Compound	Space group	System	Functional	Remark	Substitution energy [eV]
rhombohedral Ge2Si3C2	R3m	point defect As_Ge (site 1 of 4), 1 in 12	r²SCAN+rVV10	-	-0.17
trigonal Zr6Bi2As	P31m	point defect Hf_Zr (11-fold site), 1 in 18	MACE-MPA-0 (machine-learned potential)	-	0.32
tetragonal Mg2HfIn	P4/mmm	point defect W_Hf, 1 in 8	r²SCAN+SOC	doubtful: it includes the strain energy of another functional's geometry	2.19
MnFeRh4Al2	P4/mmm	Ag substituting for Rh, 1 in 16	DFT-r2SCAN	-	2.17
benitoite-type BaSi4O9	-	point defect Se_Si (6-fold site), 1 in 8	r²SCAN+D3(BJ)-ATM	-	8.69
tetragonal ScRu2Ga2	P4/mbm	point defect Sn_Ga, 1 in 12	N12	doubtful: it includes the strain energy of another functional's geometry	0.75
orthorhombic AgSe2NbO7	Cmcm	point defect Te_Se, 1 in 8	MS0	doubtful: it includes the strain energy of another functional's geometry	-0.82
cubic PdAl2	Fm-3m	point defect Hg_Al, 1 in 32	r²SCAN+rVV10+SOC	doubtful: it includes the strain energy of another functional's geometry	1.16
VPt3Se5Te3	P3m1	In substituting for Pt (site 3 of 3), 1 in 9	rVV10	-	0.58
monoclinic indium digermanate	-	point defect Ag_In, 1 in 6	PET-OMAD-S (machine-learned potential)	-	5.31
rhombohedral KBiSeTe	R3m	point defect P_Se, 1 in 7	DFT-PBEsol	-	2.24
BaPd2Al3	P6/mmm	Cu substituting for Pd, 1 in 12	SCAN+rVV10	doubtful: it includes the strain energy of another functional's geometry	1.24
rhombohedral La3Rh2	R-3	point defect Hf_La (4-fold site), 1 in 18	DFT-PBEsol	-	0.54
tetragonal MoCu5	P4/mmm	point defect Au_Cu (site 2 of 3), 1 in 45	DFT-PBEsol	-	-0.03
trigonal Ga3Al3P5Sb	P3m1	point defect Zn_Al (site 1 of 3), 1 in 9	vdW-DF-cx	doubtful: it includes the strain energy of another functional's geometry	0.26
cubic La2ZnGe	Fm-3m	point defect K_La, 1 in 16	DFT-r2SCAN	-	1.39